First-principles data

SnSi4C2Ge3(100) in Imm2, 3.5 Å film by HSE06 => electron affinity 3.8 eV
SrCF(010) in C2/m, 6.1 Å film by HSE06 => electron affinity 0.9 eV